Simulation summary

When a surface O atom (bonded to Si, and to Ge of the adsorbate; 0.1 Å above the adsorbate-free surface's top heavy atom) beside the adsorbed product of the step O-Ge(OEt)3* + Sb(SiMe3)3 → O-Ge(OEt)2(Sb(SiMe3)2)* + SiMe3(OEt) (earlier: Ge(OEt)4 binds at O-H and loses OEt as EtOH) on hydroxylated α-cristobalite SiO2(101) (single silanols, 4.9 OH/nm²) (surface coverage 0.61 nm⁻²) is calculated with r2SCAN+rVV10 (remark: the product may have lower forms), the bond length O-Si is 1.61 Å and the bond length O-Ge (to the adsorbate) is 1.77 Å.
We ran r2SCAN ΔSCF on r2SCAN+rVV10 geometries on an O atom (in C4FeO4; bonded to C; one of 2 alike) of the adsorbed product of the step Fe(CO)5 → Fe(CO)4* + CO on hydroxylated monoclinic HfO2 (-111) facet with 2.3 terminal OH and 2.3 μ-OH groups per nm² (surface coverage 0.76 nm⁻²) (remark: not checked against measurements; the product may have lower forms; less sure, as electrons probably drifted into a level that the hole pulls down) and found that its core-level O 1s binding-energy shift (relative to O bonded to C in gaseous Fe(CO)5, a mean over 5 such atoms) is -1.44 eV and its final-state (screening) part of the O 1s shift (relative to O bonded to C in gaseous Fe(CO)5, a mean over 5 such atoms) is -1.04 eV.
When the reaction Zn* + 2 F* + CH3CN(g) → Zn vacancy + ZnF2(CH3CN)(g) at a top Zn atom (originally bonded to 5 F) on ZnF2(110) surface (1.65 nm² surface cell) is calculated with RPBE//r2SCAN+rVV10 (remark: not checked against measurements), the overall reaction energy per atom removed is 1.43 eV.
When the surface reaction Si3H8_ad → SiH3SiHSiH3_ad + H_ad on Si-terminated MoSi2(112) (tetragonal phase) in the presence of 8.1 coadsorbed Cl per nm² (surface cell area 1.24 nm²) is calculated with harmonic transition-state theory on optB88-vdW//rev-vdW-DF2 (remark: the same calculation in rev-vdW-DF2 missed its lab check on clean surfaces' barriers; the surface itself rearranges; the layer has a lower arrangement that the search missed; the layer rearranges into a higher form than its reference, and a lower one may exist; may include a further rebuilding of the surface), the log10 of the forward rate constant in s⁻¹ (200 °C) is -8.9, the log10 of the forward rate constant in s⁻¹ (300 °C) is -5.3 and the log10 of the forward rate constant in s⁻¹ (400 °C) is -2.7.
We ran HSE06 on r2SCAN geometries on the metal with the most spin at an O vacancy holding one H (charge 0; with one electron trapped on metals) in a-In–Ga–Zn–O with cation ratio In:Ga:Zn = 2:1:3 (remark: not checked against measurements; a learned potential made the glass; this method's Ga and In couplings were 30 to 70% too small in two measured radicals; the isotropic part lacks core polarization; such forms are almost never the stable ones; most sites may ionize in a larger cell; some sites aren't minima in HSE06; some sites have a separate and much higher structure than the next lower charge's) and found that its isotropic ¹¹⁵In hyperfine coupling (mean over 6 sites where that is In) is 3528 MHz, its isotropic ¹¹⁵In hyperfine coupling (lowest of 6 sites where that is In) is 1757 MHz, its isotropic ¹¹⁵In hyperfine coupling (highest of 6 sites where that is In) is 5491 MHz and its scatter (1σ) of the isotropic ¹¹⁵In hyperfine coupling (over 6 sites where that is In) is 1482 MHz.
When V_Al near the interface of coherently strained Al0.25Ga0.75N on GaN(0001) (1.0 Å into the Al0.25Ga0.75N from interface 2, the N face, (000-1), of GaN against Al0.25Ga0.75N, at a site bonded to 4 N, Fermi level at the VBM of GaN, against fcc Al) is calculated with HISS (remark: one site in one model; a hybrid's energy for a metal is a doubtful reference; not checked against measurements), the formation energy (charge 0) is 10.09 eV, the formation energy (charge -1) is 11.69 eV, the formation energy (charge -2) is 13.90 eV and the formation energy (charge -3) is 16.54 eV.
We ran r2SCAN+rVV10 on a C atom (in a molecule with no bond to the surface; bonded to 3 H and C) of intact adsorbed SiMe3(OEt) on (0001) face of ruthenium with 25% of its hcp hollows filled by oxygen in a 2×2 superstructure (surface coverage 0.99 nm⁻²) and found that its shortest bond length C-H is 1.09 Å, its longest bond length C-H is 1.11 Å, its bond length C-C is 1.51 Å and its height above the adsorbate-free surface's top heavy atom is 2.0 Å.
We ran DD-RSH-CAM on a substitutional hafnium impurity at the titanium site (Hf_Ti) in rhombohedral ordered PbZr0.5Ti0.5O3 [R3m, no. 160] (remark: this charge state isn't settled) and found that its displacement of the Hf atom from the lattice site (charge +2) is 0.04 Å.
When Cl diffusion along the Σ19 (116)[1-10] symmetric tilt grain boundary in bcc Mo is calculated with RPBE (remark: the same calculation in r2SCAN missed its lab check), the segregation energy from its most stable site in bulk Mo (negative if bound) is -2.78 eV.
When a free-standing (110) slab of tetragonal (P42/nmc) Hf0.5Zr0.5O2 with 2 cation layers (hkl referred to a 3.6×3.6×5.2 Å cell, Hf/Zr alternating planes, in-plane cell optimized but areas taken as cut, clean surfaces) is calculated with r2SCAN on r2SCAN+rVV10 geometries (remark: not checked against measurements), the energy of the crystal that it was cut from relative to the bulk monoclinic (P21/c) phase is 114.1 meV per cation.
We ran r2SCAN+rVV10 on rescaled rev-vdW-DF2 geometries on interstitial sulfur beneath the stepped Ir(211) surface (S coverage of 1.4 atoms/nm², most favorable site at most 2.15 Å beneath the surface) (remark: the same calculation in rev-vdW-DF2 missed its lab check on pure metals; a host atom moved far off its site) and found that its absorption energy (S taken from gaseous H2S minus H2, negative if exothermic) is 1.45 eV and its energy relative to S on the surface is 4.08 eV.
When the reaction Si2H6(g) → SiH3* + SiH3* (dissociative adsorption; SiH3 goes to the N atom and SiH3 to the Al atom) at two bonded surface atoms (bare Al and bare N) on bare AlN (11-20) surface (1.07 nm² supercell) is calculated with RPBE//r2SCAN+rVV10 (remark: not checked against measurements), the adsorption energy before reaction (negative if bound) is -0.56 eV and the reaction energy (from the separated reactants to the product) is -1.00 eV.
We ran PBEsol on r2SCAN geometries on Zn solute in cubic Mo3Si (molybdenum silicide) [Pm-3n, no. 223] (chemical potentials bounded by the elemental phases or spontaneous vacancy formation, competing compounds not considered) (remark: the same calculation in r2SCAN missed its lab check; this route is in doubt) and found that its equilibrium activation energy of diffusion by Mo vacancies, from its most stable site (Mo-rich) is 6.30 eV and its equilibrium activation energy of diffusion by Mo vacancies, from its most stable site (Si-rich) is 3.84 eV.
We ran r2SCAN+rVV10 on the band of the Mo-F stretch of F bonded to Mo and Rh (mixed with the skeletal bend at Rh bonded to F and 9 Rh; the lower in wavenumber of 2 such; one mode per cell) at the reacting site after the step MoF6 → MoF5* + F* on bare Rh(111) (1.0 nm² cell) (remark: such values missed their lab check in r2SCAN+rVV10; the product may have lower forms) and found that its harmonic wavenumber is 409 cm-1.
When a Zn atom (neighbours O at 1.89, 1.96, 2.00 and 2.08 Å; nearest metal Ga at 2.83 Å) in a-Ga-Zn-O (cation ratio Ga:Zn = 5:1) (quenched, defect-free, sample ID 8) is calculated with HSE06 ΔSCF on r2SCAN geometries (remark: not checked against measurements; a learned potential made the glass), the core-level Zn 2p binding-energy shift (relative to its element's mean in the defect-free film) is 0.35 eV.
When an O atom (neighbours Ga at 2.08 Å (which has 4 O), In at 2.09 Å (5 O), In at 2.19 Å (6 O), In at 2.31 Å (6 O); 2.68 Å from the defect) at an O vacancy holding one H (charge +1; as H on metal; the missing O was bonded to 2 In and 1 Ga; nearest metals Ga at 1.8 Å, In at 2.1 Å, In at 2.6 Å, In at 3.2 Å and In at 3.7 Å) in amorphous In-Ga-Zn oxide (In:Ga:Zn = 3:1:1) is calculated with LAK on r2SCAN geometries (remark: such values missed their lab check; a learned potential made the glass), the quadrupole coupling C_Q of ¹⁷O is 1.15 MHz and the field-gradient asymmetry η is 0.73.